DFT results

We ran r2SCAN+D3(BJ) on YTlO3 (space group R32) and found that its bulk modulus is 143 GPa.
When a sheet of Mo3S4Se2 is calculated with DFT (LDA) (remark: doubtful), the IP is 5.73 eV.
We ran DFT-PBEsol on In₂GaSb₃ (space group Imm2) (-4.5% uniaxial strain along [010], other dimensions held) and found that its energy relative to the unstrained structure is 19.38 meV per atom and its uniaxial stress σ (positive in tension) is -4.145 GPa.
We ran B3LYP on InGa₃TeSe₃ (space group P3m1) (+1% uniaxial strain along [11-20]) (remark: doubtful: the step to a band edge, which was taken from another method's bands, may not hold here) and found that its computed minimum vertical band gap is 0.856 eV.
We ran DFT-PBE on Li4TiO4 (space group Cmcm) (+1% uniaxial strain along [001], other dimensions held) (remark: doubtful) and found that its direction-averaged hole mass mh (harmonic mean) is 2.059 mₑ.
When GaAlO3 (space group R-3c) (on the lattice of InAlO3) is calculated with DFT (r2SCAN), the direction-averaged hole mass mh (harmonic mean) is 0.724 mₑ.
When Ta₂TiVC₄ (space group Pmmm) is calculated with PET-OMat-S (machine-learned potential) (remark: without LO-TO splitting), the highest optical phonon frequency at Γ is 732 cm⁻¹.
When a sheet of Bi2InSbTe6 (+2% biaxial strain in its plane) is calculated with hybrid DFT (HSE06) (remark: doubtful), the conduction band minimum below the vacuum level is 4.56 eV.
When ScInAlN₃ (space group P3m1) is calculated with PET-OMat-S (machine-learned potential), the bulk modulus is 192 GPa.
When Ru₂Co₄InAl (space group R3̄m) (on the lattice of Fe2Co4InAl) is calculated with DFT-PBE, the mean density of states in a window of roughly ±0.2 eV centred on EF is 0.771 states/eV per atom, the spin polarisation of the electronic states near the Fermi level is -30.26 % and the largest local magnetic moment (spin contribution) is 1.478 μB.
When ZrSn3S8 (space group R-3m) is calculated with PET-OMAD-S (machine-learned potential) (remark: without LO-TO splitting), the highest optical phonon frequency at Γ is 322 cm⁻¹.
When ordered WSe₀.₂₅S₁.₇₅ (space group R3m) (-1% biaxial strain in the (0001) plane) is calculated with PBE+D3(BJ), the lowest optical-branch frequency at the BZ center (negative for an imaginary mode) is 129.0 cm⁻¹ and the average ε∞ is 11.86.